Computed values

r²SCAN+rVV10 gives a C atom (bonded to 2 O) of intact adsorbed CO2 on amorphous Al2O3 surface with F at an areal density of 7.2 atoms/nm² (at a coverage of 0.90/nm²) (remark: one small patch, and a learned potential made the glass; the surface is metastable, as it has a lower form) a shortest C–O bond of 1.14 Å, a max. C-O bond distance of 1.18 Å and a z coordinate relative to the highest non-hydrogen atom of the slab without adsorbate of 1.0 Å.